Simulation summary

Pd (Fm-3m), interstitial Ar, another low site, Ar takes a site of Pd and pushes that atom out, Ar next to 13 Pd, host Pd displaced off the lattice sites, 0.06 Å from the nearest ideal Pd site
functional: PBEsol on rescaled r2SCAN geometries
remark: not checked against measurements; run without spin, though r2SCAN would give the crystal moments; the small cell strains the interstitial, raising its energy
relative energy (above r2SCAN's most stable site, which has Ar next to 13 Pd, host Pd displaced off the lattice sites; without zero-point energy): 0.11 eV

Pt (Fm-3m, #225), interstitial He atom (He_{i}), other low-energy He position, CN = 6 (Pt), 1.97 Å to the nearest regular Pt lattice site
functional: PBEsol on rescaled r2SCAN geometries
remark: not checked against measurements; run without spin, though r2SCAN would give the crystal moments
relative energy (above r2SCAN's most stable site, which has He next to 2 Pt; without zero-point energy): 0.02 eV

TaN (P-62m, #189), interstitial C atom (C_{i}), another low site, C takes a site of N and pushes that atom out, C next to 5 Ta, host N displaced off the lattice sites, 0.02 Å from the nearest ideal N site, displaced host atom 3.7 Å away
functional: RPBE on rescaled r2SCAN geometries
remark: not checked against measurements; the lowest interstitial has a host atom off its site, which may take a high barrier to reach
relative energy (above r2SCAN's most stable site, which has C next to 5 Ta, host N displaced off the lattice sites; without zero-point energy): 0.03 eV